DFT results

At the rev-vdW-DF2//r2SCAN+rVV10 level, the reaction Hf* + 4 CH3SH(g) → Hf vacancy holding 4 H + Hf(SCH3)4(g) at a top Hf atom (originally bonded to 6 O) on clean m-HfO$_2$($\bar{1}$11) (A = 1.31 nm² per surface cell) (remark: r2SCAN+rVV10 missed its lab check on which materials etch; the last uptake includes an O atom's return to its site) shows an overall reaction energy per atom removed of 1.14 eV.